Computed values

Compound & Space group & Case & Theory & Remark & Result \\
\hline
amorphous SiO_x (x = 1.75) in a supercell of composition Si40O70 & - & reaction Si-Si + H2O → Si-OH + H-Si of one molecule with one Si-Si bond, at one 2.35 Å bond picked for a low product and as typical, with the attacked Si bonded to 3 O and 1 Si, and the leaving Si to 3 O and 1 Si at angles of 102°, 103° and 132° to the bond & r²SCAN on r²SCAN+rVV10 geometries & the same calculation in r2SCAN+rVV10 missed its lab check on reaction energies; the glass is a bond-switching model & reaction energy (from the free gas and the empty glass, negative if favourable) -0.56 eV \\
C3H2O4²⁻ coordination to aqueous [In(C3H2O4)(H2O)4]⁺ forming [In(C3H2O4)2(H2O)2]⁻ with loss of 2 H2O & - & ligand, in any protonation state: malonate & r²SCAN-D4/SMD//B3LYP-D4 with no outer waters & the same calculation in ωB97M-V/SMD missed its lab check; the method's mean absolute error on like measurements is 8.8 log units; a structure keeps a stray imaginary mode & log10 of the binding constant at 25 °C 18.1 \\
dissociative ionization of gas-phase CH2FI by electron impact to give CH2F⁺ + I + 2e⁻ & - & - & B2GP-PLYP-D3(BJ)//ωB97X-D3(BJ) & this method's mean absolute error is over its lab check's limit & thermochemical threshold energy at 0 K 11.19 eV \\
amorphous 1:3:2 indium-gallium-zinc oxide & - & O atom (bonded to 3 Ga; 3.29 Å from the defect) at interstitial H (charge -1; as a hydroxyl; nearest metals Ga at 2.5 Å, Zn at 2.5 Å, Ga at 2.6 Å, In at 3.0 Å and Zn at 3.4 Å) & HSE06 on r²SCAN geometries & such values missed their lab check; a learned potential made the glass; metals trap two of the electrons, and in HSE06 such forms are almost never as stable as charge +1 & quadrupole coupling C_Q of ¹⁷O 6.07 MHz \\
β-Si3N4 & P63/m & vacancy of Si, net spin 2 μB at charge 0 and 1 μB at charge -1 & DD-r²SCAN & such values missed their lab check & emission width at 0 K (electron capture at charge 0) 0.66 eV; emission width at 0 K (hole capture at charge -1) 0.65 eV \\
gallium nitride (GaN) & - & Al_{i}, charge +3, no free-carrier scattering, averaged over directions & HSE06 (partly with r²SCAN force constants) + T-matrix and Boltzmann transport & the same calculation in r2SCAN missed its lab check on dopants that give free carriers; the defect's scattering is probably a little low; rough, as it's largely extrapolated to long waves & lattice thermal conductivity at 300 K (1e21 defects/cm³) 27.7 W/(m K) \\
α-quartz SiO2 & - & V_{Si}, net spin 0 μB at charge -2 and 1 μB at charge -3 & HISS & an unsure charge correction; this method missed its lab check & transition level above valence band (-2/-3) 6.07 eV; transition level below conduction band (-2/-3) 2.90 eV \\
reaction Ru(C6H6)(chd)* → Ru(C6H6)* + chd* on Ru(0001) precovered with 1.3 chd per nm² & - & 1.59 nm² cell, chd: 1,3-cyclohexadiene & RPBE//rev-vdW-DF2 & the search may have missed a lower arrangement of the layer; the clean surface's value is doubtful; only an estimate, as no saddle converged; it binds differently on the clean surface & energy of the transition state less that on the clean surface, both relative to the gas 2.53 eV \\
Cu in place of one Si atom in the top plane of the Si-terminated MnP-type RhSi(011) surface & - & axes b < a < c & rev-vdW-DF2 & this method missed its lab check on pure metals & substitution energy (Cu taken from solid Cu, Si returned to solid Si) 1.81 eV; segregation energy (from the like site 4.2 Å deep, negative if this site is favored) -0.63 eV \\
amorphous Ga-Zn oxide (Ga:Zn = 1:2) & - & O atom (bonded to 1 Ga and 2 Zn; 3.19 Å from the defect) at an O vacancy (charge +2; the missing O was bonded to 1 Ga and 2 Zn; nearest metals Zn at 2.5 Å, Zn at 2.5 Å, Ga at 2.9 Å, Ga at 3.1 Å and Ga at 3.4 Å) & DFT-r2SCAN & not checked against measurements; a learned potential made the glass; includes a lasting rearrangement of the glass; without the cell's charged background, about 0.2 eV higher per unit of positive charge; with the core hole its sign may differ & initial-state O 1s binding-energy shift (relative to its element's mean in the defect-free film) -0.20 eV; initial-state O 1s binding-energy shift (relative to the same atom without the defect) 0.19 eV \\
Ir(111) slab with a p(2×2) array of O adatoms in threefold fcc positions (¼ monolayer) & - & C atom (bonded to 3 H and N; C-N 1.38 Å) of intact adsorbed SiMe3(NMe2), coverage 0.98 per nm² & r²SCAN ΔSCF on r²SCAN+rVV10 geometries & its lab check passed, but had no case like this; at best metastable, as a reacted form is lower & core-level C 1s binding energy (from the Fermi level, calibrated to one measured line) 284.71 eV \\
polar o-HfO2 co-doped with cation-site Y (12.5%) and anion-site F (6.25%) & - & stress-free, one quasi-random Hf28Y4O60F4 cell & r²SCAN+rVV10 & not checked against measurements & Hill bulk modulus 220 GPa; Hill shear modulus 109 GPa \\
1:1 reaction of aqueous [WO3(O2)]²⁻ with dissolved H2O2 yielding [WO(O2)2(OH)2]²⁻ & - & ligand, in any protonation state: peroxide & r²SCAN-D4/SMD//B3LYP-D4 with no outer waters & not checked against measurements, and ωB97M-V/SMD's mean absolute error on binding constants is 8.1 log units & log10 of the equilibrium constant at 25 °C 4.3 \\
two H atoms trapped in an O vacancy in low-density amorphous InGaZnO4 (ρ = 5.24 g/cm³) & - & Fermi level at the conduction band minimum, against ½O2 and ½H2 & DFT-r2SCAN & a learned potential made the glass; not checked against measurements & standard deviation over sites of the formation energy (charge +2) 0.25 eV; standard deviation over sites of the formation energy (charge 0) 0.27 eV \\
ordered Hf0.5Zr0.5O2 & Pc & Si_{Hf}-O_{i} complex, polar orthorhombic phase, Hf and Zr in alternate (001) planes, charge -2, on the O site with 2 Hf at 2.04 to 2.13 Å and 1 Zr at 2.17 Å and the O site with 2 Zr at 2.03 to 2.16 Å and 1 Hf at 2.13 Å & DFT-r2SCAN & - & Bader charge of Zr (one atom 2.5 Å from the defect's centre) 2.65 e; Bader charge of O (one atom 2.6 Å from the defect's centre) -1.30 e; Bader charge of O (one atom 2.7 Å from the defect's centre) -1.51 e; Bader charge of Zr (one atom 3.1 Å from the defect's centre) 2.64 e; Bader charge of O (one atom 3.4 Å from the defect's centre) -1.31 e; Bader charge of Zr (mean over 2 atoms 3.5 Å from the defect's centre) 2.67 e \\
fragmentation pathway [GaF2Cl]⁺ → GaF2 + [Cl]⁺ (gas phase) & - & - & ωB97M-V//ωB97X-D3(BJ) & not checked against measurements & dissociation energy at 0 K 4.88 eV \\